Computed values

Task: estimate the r2SCAN+rVV10 result for amorphous Ti13Te87 oxide (remark: a learned potential made the glass).
Answer: specific heat capacity in the harmonic approximation at 100 K 0.188 kJ/(kg K), specific heat capacity in the harmonic approximation at 150 K 0.263 kJ/(kg K), specific heat capacity in the harmonic approximation at 200 K 0.319 kJ/(kg K), specific heat capacity in the harmonic approximation at 250 K 0.361 kJ/(kg K), specific heat capacity in the harmonic approximation at 300 K 0.391 kJ/(kg K) and specific heat capacity in the harmonic approximation at 400 K 0.430 kJ/(kg K)

Q: What does r2SCAN+rVV10 give for glassy GeSbTe (atomic ratio Ge:Sb:Te = 27:33:40) (remark: a learned potential made the glass)?
A: The specific heat capacity in the harmonic approximation at 500 K is 0.223 kJ/(kg K) and the specific heat capacity in the harmonic approximation at 600 K is 0.223 kJ/(kg K).